DFT results

We ran LDA on a free-standing 2D crystal of Sn2S3Se and found that its VBM depth below vacuum is 6.49 eV.
When orthorhombic ZnIn5 in Cmmm, #65 is calculated with r2SCAN+SOC, the mean density of states in a window of roughly ±0.2 eV centred on EF is 0.418 states/eV per atom.
We ran r2SCAN on tetragonal NbCo3Si2 in P4/mmm, #123 (remark: doubtful) and found that its reflectivity at 589 nm is 47.30 %, its refractive index at 589 nm is 3.460, its imaginary refractive index (589 nm) is 2.524, its refractive index at 193 nm is 2.253 and its imaginary refractive index (193 nm) is 2.243.
When Mn3Fe2Co2 in R3m (+1% biaxial strain in the (0001) plane, other dimensions held) is calculated with HSE06, the computed bandgap is 0.00 eV.
We ran r2SCAN on Mn4C3O in Cmmm and found that its calculated density is 6.169 g/cm^3, its average nearest-neighbor distance is 2.057 angstrom, its length of lattice vector a is 5.924 angstrom, its b lattice parameter is 8.412 angstrom, its lattice constant c is 2.936 angstrom and its average of the 6 shortest interatomic distances from the Mn site is 2.092 angstrom.
We ran rVV10 on trigonal TaNbW2Se6Te2 in P3m1, #156 and found that its ΔEf is -0.34 eV atom⁻¹.
We ran MACE-MPA-0 (machine-learned potential) on rhombohedral Ga4BP4Sb in R3m, #160 and found that its ΔEf is -0.13 eV atom⁻¹.
We ran PET-OMat-S (machine-learned potential) on Nb5MnRh4 in P4/mmm and found that its mean atomic volume is 15.8 Å³ per atom.